* AlIn4P5 (space group Imm2, orthorhombic), at 6 GPa: DFT (PBE) longest center-to-vertex distance in the P coordination polyhedron 2.519 Å, volume change -7.481 %
* LaAsP2 (space group C2/m, monoclinic), -3% equibiaxial strain in (010): DFT (PBEsol) longest center-to-vertex distance in the P coordination polyhedron 2.431 Å, lattice strain Δd/d0 of the (010) planes 3.180 %
* Zn3PBi (space group Pmm2, orthorhombic): DFT (PBEsol) longest center-to-vertex distance in the P coordination polyhedron 2.493 Å
* Cu3CoNi2P3 (space group Amm2), -1.5% biaxial strain in the (010) plane: DFT (PBE) longest center-to-vertex distance in the P coordination polyhedron 2.523 Å
* Mo2WTaP4 (space group Amm2, orthorhombic), +2% equibiaxial strain in (001): DFT (r2SCAN) longest center-to-vertex distance in the P coordination polyhedron 2.534 Å, lattice strain Δd/d0 of the (001) planes -1.536 %
* AlB5P6 (space group Cm), +1.6% uniaxial strain along [100]: DFT (PBE) longest center-to-vertex distance in the P coordination polyhedron 2.260 Å, mean lateral strain ε_lat -0.245 %
* NbTaP2 (space group Imm2, orthorhombic), ε_[010] = +0.5%, uniaxial: DFT (PBEsol) longest center-to-vertex distance in the P coordination polyhedron 2.525 Å, mean lateral strain ε_lat -0.165 %
* LiYAgP2 (space group Pmmm), +2% uniaxial strain along [010]: DFT (PBEsol) longest center-to-vertex distance in the P coordination polyhedron 2.203 Å, mean lateral strain ε_lat -0.610 %
* B4N3P (space group Cm, monoclinic), +1.5% equibiaxial strain in (001): DFT (PBEsol) longest center-to-vertex distance in the P coordination polyhedron 1.871 Å, lattice strain Δd/d0 of the (001) planes -0.705 %
* Bi4P3Cl3 (space group C2/m, monoclinic), -1.5% equibiaxial strain in (001): PBE+D3(BJ) longest center-to-vertex distance in the P coordination polyhedron 2.842 Å, lattice strain Δd/d0 of the (001) planes 1.565 %
* Al2In4P3As3 (space group Pmm2, orthorhombic), -3% equibiaxial strain in (001): DFT (PBEsol) longest center-to-vertex distance in the P coordination polyhedron 2.531 Å, lattice strain Δd/d0 of the (001) planes 3.249 %
* Ga3InP3Sb (space group Pmm2, orthorhombic), ε_[100] = +1.2%, uniaxial: DFT (PBE) longest center-to-vertex distance in the P coordination polyhedron 2.585 Å, mean lateral strain ε_lat -0.255 %
* MoLaP3 (space group Ama2, orthorhombic), at 1 GPa: DFT (PBEsol) longest center-to-vertex distance in the P coordination polyhedron 2.511 Å, volume change -2.592 %
* Al2In2PAs3 (space group Cm, monoclinic), ε_[010] = -0.8%, uniaxial: DFT (PBEsol) longest center-to-vertex distance in the P coordination polyhedron 2.559 Å, mean lateral strain ε_lat 0.218 %
* NbTaAsP (space group Imm2, orthorhombic), ε_[100] = +1.5%, uniaxial: DFT (PBEsol) longest center-to-vertex distance in the P coordination polyhedron 2.555 Å, mean lateral strain ε_lat -0.469 %
* AgCdPO4 (space group Cmcm, orthorhombic): DFT (PBEsol) longest center-to-vertex distance in the P coordination polyhedron 1.576 Å
* In8P7As (space group Cm), -2% biaxial strain in the (010) plane: DFT (r2SCAN) longest center-to-vertex distance in the P coordination polyhedron 2.555 Å, lattice strain Δd/d0 of the (010) planes 1.480 %
* Cd4P6ICl (space group C2, monoclinic), -1.6% equibiaxial strain in (010): DFT (r2SCAN) longest center-to-vertex distance in the P coordination polyhedron 2.189 Å, lattice strain Δd/d0 of the (010) planes 1.443 %
* AgRb2PO4 (space group P2_1/m, monoclinic), at 6 GPa: DFT (PBEsol) longest center-to-vertex distance in the P coordination polyhedron 1.561 Å, volume change -9.545 %
* AlGa2In2P5 (space group Cm, monoclinic), -2% equibiaxial strain in (010): DFT (PBEsol) longest center-to-vertex distance in the P coordination polyhedron 2.516 Å, lattice strain Δd/d0 of the (010) planes 1.399 %
* Sc5N4P (space group C2/m, monoclinic), ε_[010] = -1%, uniaxial: DFT (PBE) longest center-to-vertex distance in the P coordination polyhedron 2.571 Å, mean lateral strain ε_lat 0.304 %
* GeSi2P4 (space group P2_1/m, monoclinic), +2.4% equibiaxial strain in (100): DFT (PBEsol) longest center-to-vertex distance in the P coordination polyhedron 2.376 Å, lattice strain Δd/d0 of the (100) planes -2.396 %
* Ta2AsP (space group Imm2), -1% biaxial strain in the (001) plane: DFT (r2SCAN) longest center-to-vertex distance in the P coordination polyhedron 2.542 Å, lattice strain Δd/d0 of the (001) planes 0.965 %
* B8N7P (space group Pm), +1.6% uniaxial strain along [010]: DFT (PBEsol) longest center-to-vertex distance in the P coordination polyhedron 1.844 Å, mean lateral strain ε_lat -0.196 %